Q: What does r2SCAN give for ScMoC2 (Cm) (no spin)?
A: The calculated energy gap is 0.00 eV.

Task: estimate the r2SCAN result for GeLi3MgP3 (110) (C2221).
Answer: surface energy σ 0.61 J m⁻²

Q: What does r2SCAN give for Ge2Hf7N10 (P-3m1)?
A: The magnetization M is 0.00 Bohr magnetons per atom.

Q: What does PBEsol give for intermetallic DyScRhAg (111) (F-43m)?
A: The surface energy σ is 1.29 J m⁻².

Task: estimate the r2SCAN+rVV10 result for LiInSe2 (I41/amd).
Answer: E_form -0.95 eV/atom

Q: What does r2SCAN give for the (211) surface of NbW3 (Pm-3n)?
A: The surface energy σ is 3.20 J m⁻².

Q: What does r2SCAN+U give for the cobalt manganese oxide CoMn2O3 (Cmc21)?
A: The magnetization M is 0.00 Bohr magnetons per atom.

Q: What does r2SCAN give for FePdSb2Te2 (P21) (remark: the magnetic order is undecided)?
A: The magnetization M is 0.32 Bohr magnetons per atom.